{"compound": "lone rhodium (Rh) atom on free-standing pristine monolayer h-BN, lattice stretched 4% in both in-plane directions", "method": "r2SCAN+rVV10", "remark": "this method missed its lab check", "binding energy (at its deepest site, against the free atom, positive if bound) [eV]": 1.31, "energy relative to the free atom (at the transition state for passing through) [eV]": 3.50, "energy relative to bulk Rh (at its deepest site) [eV]": 4.48, "energy relative to bulk Rh (at the transition state for passing through) [eV]": 9.29}
{"compound": "otherwise clean Si0.5Ge0.5(001)-2×1", "system": "reaction Cl* + H* → HCl(g) (recombinative desorption) at neighbouring atoms of two dimers in one row (Si-Cl and Si-H), cell cross-section 2.46 nm² parallel to the surface", "method": "RPBE//r2SCAN+rVV10", "remark": "not checked against measurements; one random arrangement of the alloy", "reaction energy (to the separated products) [eV]": 2.06}
{"compound": "gas-phase ion-pair formation e⁻ + NMe2Pr → nPr⁺ (rearranged) + NMe2⁻ + e⁻", "system": "parent molecule: N,N-dimethylpropylamine", "method": "CCSD(T)//ωB97X-D3(BJ)", "remark": "not checked against measurements", "thermochemical threshold energy at 0 K [eV]": 10.10}
{"compound": "polar orthorhombic (Pca21) ZrO2 with Sr on 3.12% of the cation sites and compensating vacancies on 1.56% of the O sites", "system": "(111) film at 0% biaxial strain, one quasi-random Zr31SrO63 cell, uniform polarization reversal with the polar and spacer layers swapping roles", "method": "r2SCAN", "remark": "not checked against measurements", "switching barrier [meV per formula unit]": 43.6, "energy of the reversed state relative to the start, with the dopants left in place [meV per formula unit]": 20.4, "spontaneous polarization (half the charge switched along c) [μC/cm²]": 46.9}
{"compound": "a-Si3N4 with 4.3 NH2/nm² and 4.3 NH/nm²", "system": "reaction N-H* + MoO2(acac)2 → N-MoO2(acac)* + Hacac (MoO2(acac)2 = bis(acetylacetonato)dioxomolybdenum) at a full inhibitor layer of acetylacetone (enol) (bound by Hacac + NH2* → C5H7O2* + NH3; 3.4 per nm²), less one molecule per cell,, cell footprint 1.16 nm²", "method": "r2SCAN+rVV10", "remark": "one patch of a glass that a learned potential made; the slab has a lower form", "Bader charge of the reacting N atom at the transition state [e]": -1.63, "Bader charge of the reacting H atom at the transition state [e]": 0.61, "Bader charge of the reacting Mo atom at the transition state [e]": 2.69, "Bader charge of the reacting O atom at the transition state [e]": -1.22}
{"compound": "amorphous In-Ga-Zn oxide (In:Ga:Zn = 4:1:1)", "system": "O atom (bonded to 3 In at 2.11 to 2.21 Å), defect-free, quenched sample 1", "method": "r2SCAN with semicore states", "remark": "such values missed their lab check; a learned potential made the glass", "quadrupole coupling C_Q of ¹⁷O [MHz]": 4.41}
{"compound": "Σ3 (112)[1-10] symmetric tilt CSL boundary in CsCl-type RuAl with Ru substituted by P", "system": "energetically preferred site, 0.87 nm² of boundary area per solute atom", "method": "r2SCAN", "remark": "the host has moments that may be an artifact", "shortest P-Ru distance from the solute [Å]": 2.46, "shortest P-Al distance from the solute [Å]": 2.57, "Bader charge of the P solute [e]": -1.12, "Voronoi volume of the P solute [Å³]": 13.8}
{"compound": "bixbyite In2O3", "space_group": "#206", "system": "Nb incorporated on the In sublattice (NbIn), Wyckoff position 24d, coordinated by 6 O at an average distance of 2.19 Å", "method": "DD-RSH-CAM", "distance from the Nb atom to its nearest neighbour, O (charge +2) [Å]": 1.93, "displacement of the Nb atom from the lattice site (charge +2) [Å]": 0.02}
{"compound": "Mo(110), with half a layer of O in threefold hollows (2×1)", "system": "surface Mo atom (bonded to O and 10 Mo, and to O of the adsorbate; 1.2 Å below the adsorbate-free surface's top heavy atom; one of 2 alike) beside reacted MeSO3H (split into CH3O3S (on Mo) and H (on O)), coverage 0.89 per nm²", "method": "r2SCAN+rVV10", "remark": "other products may be lower", "bond length Mo-O [Å]": 2.10, "shortest bond length Mo-Mo [Å]": 2.61, "longest bond length Mo-Mo [Å]": 3.21, "bond length Mo-O (to the adsorbate) [Å]": 2.31}
{"compound": "Mo5Ge3C", "space_group": "#193", "system": "r2SCAN-relaxed structure", "method": "HSE06 + Boltzmann transport with a constant mean free path", "remark": "the same calculation in r2SCAN missed its lab check; so anisotropic that a polycrystal's value can lie far from the mean", "apparent carrier density from the size of the mean Hall coefficient at 295 K [×10²² cm⁻³]": 1.68, "Hall mobility at 295 K per nm of mean free path [cm²/(V s)]": 2.26}
{"compound": "amorphous Al2O3 with 7.2 OH/nm²", "system": "reaction [C4H9O3P]H* + Hf(NMe2)4 → [C4H9O3P]Hf(NMe2)3* + HNMe2 (Hf(NMe2)4 = tetrakis(dimethylamido)hafnium) at a full inhibitor layer of butylphosphonic acid (bound by BuPO3H2 + OH* → PC4H10O3* + H2O; 5.4 per nm²), less one molecule per cell,, surface cell area 1.11 nm², p = 10 Pa", "method": "transition-state theory on r2SCAN+rVV10", "remark": "not checked against measurements; an upper limit; one patch of a glass that a learned potential made; the reference layer relaxed to a lower form; the slab has a lower form; with estimated vibrations", "log10 of the net rate per site in s⁻¹, ignoring competing reactions (150 °C)": 4.1, "log10 of the net rate per site in s⁻¹, ignoring competing reactions (250 °C)": 4.1, "log10 of the net rate per site in s⁻¹, ignoring competing reactions (350 °C)": 4.0}
{"compound": "decomposition of SiCl3OH* to SiCl3* + OH* on the Si-terminated (10-11) facet of hexagonal-phase MoSi2", "method": "RPBE//rev-vdW-DF2", "remark": "the reactant is unbound in this method, so this means little", "activation barrier from the adsorbed reactant [eV]": 0.93}
{"compound": "elementary step CHNH2* → CHNH* + H* on the N-terminated (10-11) surface of ε-phase TaN", "method": "rev-vdW-DF2", "remark": "not checked against measurements", "reaction energy (each species adsorbed separately) [eV]": -1.36}
{"compound": "low-density a-InGaZnO4 (ρ = 5.53 g/cm³)", "system": "Ga atom (neighbours O at 1.76, 1.86, 1.90 and 2.13 Å; nearest metal Zn at 2.76 Å; 2.57 Å from the defect) at an O vacancy (charge +2; the missing O was bonded to 1 In and 2 Ga; nearest metals In at 2.1 Å, Ga at 2.6 Å, Ga at 2.6 Å, In at 3.3 Å and Zn at 3.4 Å)", "method": "r2SCAN", "remark": "such values missed their lab check; a learned potential made the glass", "quadrupole coupling C_Q of ⁷¹Ga [MHz]": 42.5, "field-gradient asymmetry η": 0.73}
{"compound": "H + Kr system (two neutral atoms in free space)", "system": "lowest-energy state found, with respect to the isolated atoms", "method": "scalar-relativistic Hartree-Fock", "remark": "not checked against measurements", "interaction energy (0.6 Å apart) [eV]": 58.87, "interaction energy (0.7 Å apart) [eV]": 36.20, "interaction energy (0.8 Å apart) [eV]": 22.77, "interaction energy (0.9 Å apart) [eV]": 14.85, "interaction energy (1 Å apart) [eV]": 10.21, "interaction energy (1.1 Å apart) [eV]": 7.485}
{"compound": "non-crystalline HfOF2", "system": "reaction Hf* + 4 F* + 4 Al(CH3)3(g) → Hf vacancy + Hf(CH3)4(g) + 4 AlF(CH3)2(g) at a top Hf atom (originally bonded to 6 F), simulation cell with a 1.39 nm² cross-section parallel to the surface", "method": "HSE06-D3(BJ)//r2SCAN+rVV10", "remark": "r2SCAN+rVV10 missed its lab check on which materials etch; one site of one small amorphous model", "overall reaction energy per atom removed [eV]": 3.73}
{"compound": "the reaction BO* → B* + O* on Si-terminated PtSi(011) (axes b < a < c)", "method": "harmonic transition-state theory on rev-vdW-DF2", "remark": "this method missed its lab check on barriers; the surface itself rearranges", "log10 of the backward rate constant in s⁻¹ (300 °C, per site at unit coverages)": 5.9}
{"compound": "O interstitial in 1:1:4 (In:Ga:Zn) amorphous In-Ga-Zn oxide", "system": "at a site where it rests at charge 0 as a peroxide ion, with O bonded to Zn at 2.02 Å, Zn at 2.06 Å, In at 2.62 Å, and O bonded to Zn at 2.03 Å, Zn at 2.05 Å, Zn at 2.10 Å", "method": "HSE06 (relaxed in HSE06)", "remark": "a learned potential made the glass; not checked against measurements, and a related check on crystals missed; the RPA puts such levels lower in energy; one site in one model", "transition level below conduction band (0/-2) [eV]": 0.72}
{"compound": "Rh(111) whose terrace holds 9.1 F atoms per nm²", "system": "etch step *RhF2 + *F → RhF3(g) (the Rh is an adatom, and takes F from the terrace), simulation cell with a 0.99 nm² cross-section parallel to the surface", "method": "rev-vdW-DF2//r2SCAN+rVV10", "remark": "not checked against measurements; a higher saddle may lie on the way; its electronic state is in doubt; r2SCAN+rVV10's magnetism here may be an artefact; the open-shell product is less sure", "overall barrier (largest rise from any state to a later one, desorption included) [eV]": 2.14}
{"compound": "AlNi", "space_group": "#221", "system": "equitriaxial tensile stress state", "method": "r2SCAN", "remark": "past the first instability in r2SCAN", "strain energy (at 10% mean linear strain) [meV/atom]": 424.1, "strain energy (at 12% mean linear strain) [meV/atom]": 574.3, "strain energy (at 14% mean linear strain) [meV/atom]": 736.3, "strain energy (at 16% mean linear strain) [meV/atom]": 906.5, "strain energy (at 18% mean linear strain) [meV/atom]": 1081.8, "strain energy (at 20% mean linear strain) [meV/atom]": 1259.8}
{"compound": "bare Co(0001) surface", "system": "surface Co atom (bonded to 9 Co, and to C of the adsorbate; 0.1 Å above the adsorbate-free surface's top heavy atom; one of 6 alike) beside reacted AlMe3 (split into CH3Al (on Co) and 2 × CH3 (on Co)), coverage 1.19 × 10¹⁴ cm⁻²", "method": "PBEsol ΔSCF on r2SCAN+rVV10 geometries", "remark": "its lab check passed, but had no case like this; other products may be lower; about the mean of a spin-split line", "core-level Co 2p3/2 binding-energy shift (relative to the substrate's own line) [eV]": -0.10}
{"compound": "tetragonal HfO2:Al,Ta (P42/nmc, 6.25% Al and 6.25% Ta relative to all cations)", "system": "polar-phase (001) in-plane lattice, ε_∥ = -2%, this phase in its lowest-energy epitaxial orientation, single quasirandom Hf28Al2Ta2O64 supercell", "method": "r2SCAN", "remark": "not checked against measurements; the tetragonal cell is distorted, and is tetragonal only on average", "shortest edge of the pseudocubic cell [Å]": 4.891, "middle edge of the pseudocubic cell [Å]": 5.151, "longest edge of the pseudocubic cell [Å]": 5.284}
{"compound": "gaseous RuI4", "system": "name: ruthenium tetraiodide", "method": "PBE0-D3(BJ)//ωB97X-D3(BJ)", "electronic energy of the triplet relative to the singlet [eV]": 0.25, "electronic energy of the quintet relative to the singlet [eV]": 0.23}
{"compound": "reactant complex (RC) for Si(CH3)3(OCH3) + Si(OH)(OSiH3)3 → Si(CH3)3(OSi(OSiH3)3) + CH3OH (gas phase)", "system": "singlet; second reactant: a molecular model of a lone silanol; surface modeled: silica", "method": "ωB97X-D3(BJ)", "entropy at 298 K and 1 bar relative to the separated reactants [J/(mol K)]": -188.2, "total Hirshfeld charge on the first reactant's atoms [e]": 0.12}
{"compound": "RuF(OH)⁻ + F dissociation channel of electron attachment to an isolated RuF2(OH) molecule", "method": "B2GP-PLYP-D3(BJ)//ωB97X-D3(BJ)", "remark": "not checked against measurements", "thermochemical threshold energy at 0 K [eV]": 1.69}
{"compound": "SiH2Cl2 + CH3 → SiHCl2 + CH4 TS (abstraction, gas phase)", "system": "S = 1/2 pathway", "method": "ωB97X-D3(BJ)", "magnitude of the imaginary frequency [cm-1]": 1011, "total Hirshfeld charge on the first reactant's atoms [e]": -0.02, "net spin population on the first reactant's atoms": 0.34}
{"compound": "In-Ga-Zn oxide (amorphous, 2:1:2 metal atomic ratio)", "system": "In atom (bonded to 5 O at 2.07 to 2.27 Å), defect-free, melt-quenched sample 1", "method": "LAK on r2SCAN geometries", "remark": "such values missed their lab check, which had only other elements; a learned potential made the glass", "quadrupole coupling C_Q of ¹¹⁵In [MHz]": 205}
{"compound": "polar o-HfO2 with 3.12% of the cations replaced by Ba and 1.56% of the O sites left vacant as compensation", "system": "relaxed lattice parameters and positions (zero stress), one Hf31BaO63 SQS, no configurational averaging", "method": "r2SCAN+rVV10", "remark": "not checked against measurements", "mean optical permittivity": 4.71}
{"compound": "gaseous Sn(nBu)Cl3⁺", "system": "doublet, cation of: butyltrichlorotin", "method": "ωB97X-D3(BJ)", "zero-point energy [eV]": 3.389}
{"compound": "amorphous AlOF", "system": "reaction Al* + NH3(g) → Al(NH3)* at a top Al atom (originally bonded to 4 F and 2 O), in a rebuilt form of the surface, 1.39 nm² cell", "method": "ωB97M-V//r2SCAN+rVV10", "remark": "not checked against measurements; a state may be metastable; one site of one small amorphous model", "reaction energy of the ligand's uptake [eV]": -1.22}
{"compound": "otherwise H-terminated Si(110)", "system": "band of the antisymmetric deformation of GeH3 bonded to Ge (2 modes per cell) at the reacting site before the step GeH3* → GeH* + H2(g) (at two bonded surface atoms (Ge-GeH3 and Ge-H)), cell covering 1.3 square nanometres", "method": "rev-vdW-DF2", "harmonic wavenumber (intensity-weighted mean) [cm-1]": 845}
{"compound": "tungsten on the niobium sublattice at the 180-degree (11-20) domain wall in R3c-phase LiNbO3", "system": "Y wall, defect charged +1, at (0, 0, 0) of the rhombohedral cell of the unpolarized parent, 82 Å² of wall for each defect", "method": "r2SCAN on r2SCAN+rVV10 geometries", "remark": "not checked against measurements", "barrier for the same area of wall without the defect [eV]": 0.214}